Simulation summary

Calculations on a P–Ge defect pair (P_Si–Ge_Si) in α-quartz O₂Si (charge 0, spin 1/2, about C1 symmetry, nucleus: O with 1 Si at 1.61 Å and 1 Ge at 1.83 Å, 1.83 Å from the atom with the most spin) with HSE06 hybrid DFT (remark: this charge is never the stable one) yield a ¹⁷O isotropic hyperfine coupling constant of -92.4 MHz, an anisotropic part b of the ¹⁷O hyperfine interaction (A∥ = a_iso + 2b) of -30.9 MHz, a spin-up minus spin-down electron count in the atom's Voronoi cell of 0.178 electrons, a s-orbital spin population in the atom's PAW sphere of 0.011 electrons and a PAW-sphere p spin population of the atom of 0.147 electrons. With HSE06 hybrid DFT, we obtain for a Co-on-Hf substitution (Co_Hf) in baddeleyite-type HfO₂ (charge -2, spin 3/2, about C1 symmetry, nucleus: O with 2 Hf at 1.97 to 2.06 Å and 1 Co at 2.06 Å, 2.06 Å from the atom with the most spin) a ¹⁷O isotropic hyperfine coupling constant of -12.9 MHz, an anisotropic part b of the ¹⁷O hyperfine interaction (A∥ = a_iso + 2b) of -2.40 MHz, a ¹⁷O quadrupolar coupling constant C_Q of 0.58 MHz, an asymmetry parameter η of 0.63, a spin-up minus spin-down electron count in the atom's Voronoi cell of 0.041 electrons and a s-orbital spin population in the atom's PAW sphere of 0.004 electrons.